Calculated properties

VNbMnO<sub>6</sub> (space group P1), with the lattice vectors of CuNbVO<sub>6</sub> by PBEsol -> lowest zone-center optical phonon frequency (negative if imaginary) 77.75 cm-1
In<sub>3</sub>Ti<sub>2</sub>Hf (space group P-3m1) by PET-OMat-S (machine-learned potential) -> modulus of rigidity (Hill average) 17.15 GPa, VRH Young's modulus 48.25 GPa, second-order elastic constant C<sub>11</sub> 126.4 GPa, second-order elastic constant C<sub>12</sub> 89.87 GPa, second-order elastic constant C<sub>13</sub> 41.65 GPa, second-order elastic constant C<sub>33</sub> 180.8 GPa
LiLaSe2 (space group R-3m) by SevenNet-l3i5 (machine-learned potential) -> second-order elastic constant C<sub>44</sub> 9.60 GPa, Poisson's ratio from the Hill-averaged bulk and shear moduli 0.347, longitudinal acoustic velocity (polycrystalline average) 3.191 km s⁻¹, aggregate shear-wave velocity V<sub>S</sub> 1.543 km s⁻¹, Debye temperature from elastic wave velocities 173.9 K
Cd<sub>2</sub>CaCs<sub>2</sub>Se<sub>4</sub> (space group C2/m), (010)-plane biaxial strain: -2% by PBEsol -> energy relative to the unstrained structure 3.740 meV/atom, average in-plane normal stress (+ tensile, − compressive) -0.987 GPa
Al<sub>4</sub>CuIr<sub>2</sub> (space group R-3m) by HSE06 -> DOS near E<sub>F</sub> (about ±0.2 eV) 0.175 states/eV per atom
Na<sub>2</sub>RbP (space group Fm-3m) by r²SCAN+D3(BJ) -> atomic volume 23.9 Å^3/atom
YLaSb<sub>2</sub>B<sub>2</sub>N<sub>2</sub> (space group P4mm) by HSE12s -> computed energy band gap 0.00 eV
ZrSc<sub>4</sub>Al (space group P4/mmm) by r²SCAN -> atomic volume 22.8 Å^3/atom
LiNaK<sub>2</sub>SSe (space group Pmm2) by PBEsol -> highest phonon frequency at q = 0 for the cell used in the calculation 321.6 cm-1, ΔE<sub>mix</sub> vs. P4mm K<sub>2</sub>Li<sub>2</sub>SSe and P4mm K<sub>2</sub>Na<sub>2</sub>SSe 27.17 meV/atom
Sn<sub>4</sub>CuNi (space group P4/mmm) by rSCAN (remark: doubtful: it includes the strain energy of another functional's geometry) -> formation energy from the elements -0.01 eV atom⁻¹
RuOsBaO<sub>6</sub> (space group P312) by LAK -> DOS near E<sub>F</sub> (about ±0.2 eV) 0.552 states/eV per atom, largest atomic spin magnetic moment 0.000 μ_B
CaCuO2 (space group C2/m), on the lattice of CaAuO2 by r²SCAN -> highest phonon frequency at q = 0 for the cell used in the calculation 565.2 cm-1
barium metatantalate (space group P-31m) by BLYP -> computed energy band gap 4.14 eV [experimental value: BaTa2O6 (orthorhombic): band gap 4.1 eV]
ScRbTe<sub>2</sub> (space group R-3m) by PET-OMat-S (machine-learned potential) -> formation energy from the elements -1.24 eV atom⁻¹
Li<sub>3</sub>PTe<sub>4</sub> (space group I-43m) by SevenNet-l3i5 (machine-learned potential) -> lowest zone-center optical phonon frequency (negative if imaginary) -35.91 cm-1
SrLa2Hg3 (space group P4/mmm), +4.5% shear strain between [100] and [001] by r²SCAN (remark: without LO-TO splitting) -> ω<sub>max</sub>(Γ) 108 cm-1
ordered HgSe<sub>0.8</sub>Te<sub>0.2</sub> (space group R3m), +2.4% strain applied along the [0001] axis by LDA -> energy relative to the unstrained structure 2.684 meV/atom, axial stress under uniaxial loading (tensile positive) 1.232 GPa
Na$_{2}$InSbIBr$_{5}$ (space group P1, no. 1) by MACE-MPA-0 (machine-learned potential) -> K<sub>0</sub> 15 GPa
Ti<sub>2</sub>Zr<sub>2</sub>AsSb (space group I4mm) by PET-OMAD-S (machine-learned potential) (remark: without LO-TO splitting) -> ω<sub>max</sub>(Γ) 304 cm-1
Al<sub>2</sub>Cd<sub>3</sub>MgCa<sub>6</sub> (space group I4mm) by HSE06 -> atomic volume 28.1 Å^3/atom
MgBiS2Br (space group C2/m) by vdW-DF-cx -> atomic volume 23.3 Å^3/atom
W<sub>2</sub>VN<sub>3</sub> (space group Cm) by PET-MAD-S 1.6 (machine-learned potential) -> formation energy from the elements -0.64 eV atom⁻¹
Al<sub>3</sub>CuNiPt (space group P3m1), +2.4% strain applied along the [1-100] axis by r²SCAN -> mean transverse strain ε<sub>trans</sub> -0.820 %
In<sub>2</sub>BiSbTe<sub>6</sub> (space group Pm) by HSE06 -> computed energy band gap 0.40 eV
Sc<sub>4</sub>Se<sub>3</sub>SCl<sub>4</sub> (space group Fmm2), (001)-plane biaxial strain: +1% by LDA -> atomic volume 23.0 Å^3/atom
AlIn<sub>2</sub>As<sub>2</sub>Sb (space group I-4m2), at p = 1.5 GPa by r²SCAN -> unit cell dimension a 4.288 angstrom, cell parameter along the c axis 18.13 angstrom, crystallographic density D<sub>x</sub> 5.264 g/cm3, average distance from each atom to its closest neighbor 2.583 angstrom, d<sub>min</sub>(As–first shell) 2.490 angstrom, longest center-to-vertex distance in the As coordination polyhedron 2.635 angstrom
AuKCsAs (space group Ama2), with the lattice vectors of RbKAuAs by r²SCAN+SOC -> computed energy band gap 1.23 eV
NbW (space group P4<sub>2</sub>/mmc) by PBEsol -> phonon-limited basal-plane resistivity at 300 K 50.44 uOhm cm, 300 K lattice-scattering resistivity along c 61.16 uOhm cm, λ 0.611, electron mean free path at 300 K 2.495 nm
RuYNaH<sub>6</sub> (space group F-43m), (111)-plane biaxial strain: -1.6% by r²SCAN -> static dielectric constant ε<sub>0</sub> 11.4
InCu (space group P63/mmc), at 20 GPa by HSE06 -> DOS near E<sub>F</sub> (about ±0.2 eV) 0.338 states/eV per atom, average electron speed at the Fermi level 12.86 10⁵ m/s
RbTlCuAuI4 (space group C2), +1% uniaxial strain along [100] by HSE12s (remark: doubtful: the k-points may have missed a band edge, or a crossing of bands) -> computed min. direct gap 3.814 eV
MnRb<sub>2</sub>Cl<sub>5</sub>Br (space group I4mm) by SevenNet-l3i5 (machine-learned potential) -> K<sub>0</sub> 11 GPa